When an intermediate of the gas-phase protolysis CoCp2 + HI → CoCpI + CpH (doublet, whose only reacting bonds are the old Co-C and the new H-C) is calculated with PW6B95-D3(BJ)//ωB97X-D3(BJ) (remark: not checked against measurements), the ΔH_298 with respect to the isolated reactants is 60.5 kJ/mol. We ran ωB97M-V//ωB97X-D3(BJ) on an intermediate of the gas-phase reaction HfCpCl3 + Si(NH2)4 → Hf(NH2)Cl3 + Si(NH2)3(cyclo[CHCHCHCHCH]) (singlet, with both the old and the new bonds; second reactant: a molecular model of an amino group; surface modeled: silicon nitride) (remark: not checked against measurements) and found that its ΔH_298 with respect to the isolated reactants is 65.4 kJ/mol. We ran PW6B95-D3(BJ)//ωB97X-D3(BJ) on the post-reaction complex for the gas-phase ligand metathesis ZnCl₂ + AlI₃ → ZnClI + AlClI₂ (S = 0) (remark: not checked against measurements) and found that its ΔH_298 with respect to the isolated reactants is -164.2 kJ/mol. When the reactant complex of the gas-phase insertion SiH(CH3)3 + SiH2 → CH3SiH2SiH(CH3)CH3 (singlet) is calculated with ωB97M-V//ωB97X-D3(BJ) (remark: not checked against measurements), the ΔH_298 with respect to the isolated reactants is -65.2 kJ/mol. When the reactant complex of the gas-phase abstraction Ru(cymene)(tmm) + H → Ru(cyclo[C(C(CH3)2)CHCHC(CH3)CHCH])(tmm) + H2 (doublet; cymene: p-cymene, tmm: trimethylenemethane) is calculated with ωB97M-V//ωB97X-D3(BJ) (remark: not checked against measurements), the ΔH_298 with respect to the isolated reactants is 2.8 kJ/mol. We ran PBE0-D3(BJ)//ωB97X-D3(BJ) on an intermediate species in the vapor-phase ligand exchange of MoF₆ with Al(CH₃)₂Cl producing MoClF₅ and Al(CH₃)₂F (singlet state, after bond formation but before bond cleavage) (remark: not checked against measurements) and found that its ΔH_298 with respect to the isolated reactants is -31.2 kJ/mol. When the post-reaction complex for the gas-phase ligand metathesis B(CH₃)₃ + AlH₃ → BH(CH₃)₂ + AlH₂(CH₃) (S = 0) is calculated with PBE0-D3(BJ)//ωB97X-D3(BJ) (remark: not checked against measurements), the ΔH_298 with respect to the isolated reactants is -123.1 kJ/mol. We ran PW6B95-D3(BJ)//ωB97X-D3(BJ) on the product complex of the gas-phase silylation Ni(CH2CHCH2)Cp + SiH4 → Ni(SiH3)Cp + CH3CHCH2 (singlet) (remark: not checked against measurements) and found that its ΔH_298 with respect to the isolated reactants is -56.6 kJ/mol. We ran PBE0-D3(BJ)//ωB97X-D3(BJ) on the product complex of the gas-phase ligand exchange MoO2Cl2 + Al(C2H5)3 → MoO2(C2H5)Cl + Al(C2H5)2Cl (singlet) (remark: not checked against measurements) and found that its ΔH_298 with respect to the isolated reactants is -173.0 kJ/mol. We ran PW6B95-D3(BJ)//ωB97X-D3(BJ) on the post-reaction complex for the gas-phase ligand metathesis MoOCl₃ + AlH₃ → MoH(O)Cl₂ + AlH₂Cl (calculated as a doublet) (remark: not checked against measurements) and found that its ΔH_298 with respect to the isolated reactants is -203.0 kJ/mol. We ran r2SCAN-D4//ωB97X-D3(BJ) on the pre-reaction complex of the gas-phase silylation RhCl(CO)₂ + Si₂H₆ → Rh(SiH₃)(CO)₂ + SiH₃Cl (S = 0) (remark: not checked against measurements) and found that its ΔH_298 with respect to the isolated reactants is -89.6 kJ/mol. We ran PBE0-D3(BJ)//ωB97X-D3(BJ) on an intermediate of the gas-phase oxidative addition Rh(C2H4)Cp + H2 → RhH2(C2H4)Cp (singlet state, after bond formation but before bond cleavage) (remark: not checked against measurements) and found that its ΔH_298 with respect to the isolated reactants is -106.1 kJ/mol. When an intermediate of the gas-phase ligand exchange Ir(EtCp)(chd) + AlCl3 → Ir(chd)Cl + Al(EtCp)Cl2 (singlet, with both the old and the new bonds; chd: 1,3-cyclohexadiene) is calculated with ωB97M-V//ωB97X-D3(BJ) (remark: not checked against measurements), the ΔH_298 with respect to the isolated reactants is -7.7 kJ/mol. We ran PW6B95-D3(BJ)//ωB97X-D3(BJ) (ωB97X-V for some structures) on the reactant complex of the gas-phase oxidative addition CoCp(CO) + SiH2Cl2 → Co(SiH2Cl)CpCl(CO) (spin multiplicity 3) (remark: not checked against measurements) and found that its ΔH_298 with respect to the isolated reactants is -15.4 kJ/mol. We ran r2SCAN-D4//ωB97X-D3(BJ) on the gas-phase adduct of IrCl(CO)₃ with N₂H₄ preceding protonolysis to Ir(NH₂NH)(CO)₃ and HCl (S = 0) (remark: not checked against measurements) and found that its ΔH_298 with respect to the isolated reactants is -41.4 kJ/mol. We ran r2SCAN-D4//ωB97X-D3(BJ) on the reactant complex of the gas-phase protolysis WCl5 + N2H4 → W(NH2NH)Cl4 + HCl (doublet) (remark: not checked against measurements; strong spin-orbit coupling is left out) and found that its ΔH_298 with respect to the isolated reactants is -126.9 kJ/mol. When the complex of RuOF₄ with atomic hydrogen that precedes the gas-phase abstraction yielding RuOF₃ and HF (calculated as a doublet) is calculated with ωB97M-V//ωB97X-D3(BJ) (remark: not checked against measurements), the ΔH_298 with respect to the isolated reactants is 0.8 kJ/mol. We ran PW6B95-D3(BJ)//ωB97X-D3(BJ) on the reactant complex of the gas-phase ligand exchange WF6 + SiH3N(CH3)2 → W(N(CH3)2)F5 + SiH3F (singlet) (remark: not checked against measurements) and found that its ΔH_298 with respect to the isolated reactants is -27.1 kJ/mol. When the reactant-complex minimum on the gas-phase potential energy surface for WCl₅ + SiF(OSiH₃)₃ → WCl₄F + SiCl(OSiH₃)₃ (doublet; second reactant: a molecular model of a fluoride; surface modeled: silica) is calculated with PBE0-D3(BJ)//ωB97X-D3(BJ) (remark: not checked against measurements; strong spin-orbit coupling is left out), the ΔH_298 with respect to the isolated reactants is -37.8 kJ/mol. We ran PW6B95-D3(BJ)//ωB97X-D3(BJ) on the Al(CH₃)₃···Si(OH)(NH₂)₃ reactant complex leading to Al(OSi(NH₂)₃)(CH₃)₂ and CH₄ in the gas phase (singlet; second reactant: a molecular model of a silanol on nitride; surface modeled: silicon nitride) (remark: not checked against measurements) and found that its ΔH_298 with respect to the isolated reactants is -106.4 kJ/mol. We ran ωB97M-V//ωB97X-D3(BJ) on the reactant complex for gas-phase oxidative addition of SiH₂Cl₂ to Ru(CO)₄ to give Ru(SiH₂Cl)Cl(CO)₄ (S = 0) (remark: not checked against measurements) and found that its ΔH_298 with respect to the isolated reactants is -32.5 kJ/mol. When the reactant complex for gas-phase oxidative addition of HCl to Ru(CH₂CHCHCH₂)(CO)₂ to give RuH(CH₂CHCHCH₂)Cl(CO)₂ (S = 0) is calculated with PW6B95-D3(BJ)//ωB97X-D3(BJ) (remark: not checked against measurements), the ΔH_298 with respect to the isolated reactants is -35.3 kJ/mol. We ran r2SCAN-D4//ωB97X-D3(BJ) on the product-side complex along the gas-phase abstraction path from MoCl₅ + SiCl₃ to MoCl₄ + SiCl₄ (spin multiplicity 3) (remark: not checked against measurements) and found that its ΔH_298 with respect to the isolated reactants is -244.3 kJ/mol. When the reactant-side complex (gas-phase insertion, ScCl₃ + SiCl₂ → Sc(SiCl₃)Cl₂) (S = 0) is calculated with r2SCAN-D4//ωB97X-D3(BJ) (remark: not checked against measurements), the ΔH_298 with respect to the isolated reactants is -124.6 kJ/mol. We ran PW6B95-D3(BJ)//ωB97X-D3(BJ) on the product-side complex along the gas-phase abstraction path from MoO₂Cl₂ + SiH₃ to MoO₂Cl + SiH₃Cl (calculated as a doublet) (remark: not checked against measurements) and found that its ΔH_298 with respect to the isolated reactants is -99.5 kJ/mol. When the reactant complex of the gas-phase abstraction Ru(CH2CHCHCH2)(PhEt) + CH3 → Ru(cyclo[C(CHCH3)CHCHCHCHCH])(CH2CHCHCH2) + CH4 (doublet; PhEt: ethylbenzene) is calculated with ωB97M-V//ωB97X-D3(BJ) (remark: not checked against measurements), the ΔH_298 with respect to the isolated reactants is -8.0 kJ/mol. When the reactant complex of the gas-phase reaction MoH2Cp2 + SiCl(OSiH3)3 → MoH2CpCl + Si(OSiH3)3(cyclo[CHCHCHCHCH]) (singlet; second reactant: a molecular model of a chloride; surface modeled: silica) is calculated with PW6B95-D3(BJ)//ωB97X-D3(BJ) (remark: not checked against measurements), the ΔH_298 with respect to the isolated reactants is -38.8 kJ/mol. When the reactant complex of the gas-phase reaction MoCl5 + Si(OOH)(OSiH3)3 → Mo(OOSi(OSiH3)3)Cl4 + HCl (doublet; second reactant: a molecular model of a hydroperoxide; surface modeled: silica) is calculated with PW6B95-D3(BJ)//ωB97X-D3(BJ) (remark: not checked against measurements), the ΔH_298 with respect to the isolated reactants is -78.1 kJ/mol. When the complex between the products MoO₂Cl and HCl of the gas-phase MoO₂Cl₂ + H abstraction reaction (calculated as a doublet) is calculated with r2SCAN-D4//ωB97X-D3(BJ) (remark: not checked against measurements), the ΔH_298 with respect to the isolated reactants is -40.1 kJ/mol. When the reactant complex of the gas-phase oxidative addition Co(CH2CHCH2)(CO)2 + Si2H6 → Co(CH2CHCH2)(SiH3)2(CO)2 (singlet) is calculated with PW6B95-D3(BJ)//ωB97X-D3(BJ) (remark: not checked against measurements), the ΔH_298 with respect to the isolated reactants is -24.1 kJ/mol. When the post-reaction complex for the gas-phase ligand metathesis Al(C₂H₅)₃ + Al(CH₃)₃ → Al(C₂H₅)₂(CH₃) + Al(C₂H₅)(CH₃)₂ (S = 0) is calculated with PW6B95-D3(BJ)//ωB97X-D3(BJ) (remark: not checked against measurements), the ΔH_298 with respect to the isolated reactants is -97.3 kJ/mol. We ran PW6B95-D3(BJ)//ωB97X-D3(BJ) on the reactant complex of the gas-phase abstraction Ru(chd)(CO)3 + NH2 → Ru(cyclo[CH2CHCHCHCHCH])(CO)3 + NH3 (doublet; chd: 1,3-cyclohexadiene) (remark: not checked against measurements) and found that its ΔH_298 with respect to the isolated reactants is -3.9 kJ/mol.